formula & system & method & remark & A_iso(¹¹⁵In) [MHz] & ¹¹⁵In HFCC (smallest-magnitude principal component) [MHz] & middle eigenvalue of the In-115 hyperfine matrix (ordered by magnitude) [MHz] & principal value of A(¹¹⁵In) with the largest magnitude [MHz] \\
\hline
amorphous InGaZnO4 of low density (5.24 g/cm³) & In atom (neighbours O at 2.02, 2.11, 2.11 and 2.19 Å; nearest metal Ga at 3.12 Å; 1.82 Å from the defect) at an O vacancy with one H 4.1 Å away (charge 0; as H on metal; the missing O was bonded to 2 In and 1 Zn; the metals nearest to the vacant site are In at 1.8 Å, In at 1.9 Å, Zn at 2.2 Å, Zn at 2.5 Å and In at 3.5 Å) & HSE06 on r2SCAN geometries & not checked against measurements; a learned potential made the glass; this method's Ga and In couplings were 30 to 70% too small in two measured radicals; the isotropic part lacks core polarization; this form is never the stable one in HSE06 & 605 & 557 & 563 & 696 \\